Calculated properties

the reaction Ru(C2H5)Cp(CO)2* → Ru(C2H4)Cp(CO)2* + H* on Ru(10-15) precovered with 8.9 CO per nm², 1.69 nm² cell
functional: RPBE//rev-vdW-DF2
remark: any barrier to entering the layer is left out
transition-state energy relative to the gas-phase reactant: 3.41 eV